Computed values

B substituting for N (site 2 of 2) in Nb4CN3 [Cmmm] (16.7% B) was studied in r2SCAN meta-GGA, where its density of states within about 0.4 eV of the Fermi energy equals 0.395 states/eV per atom.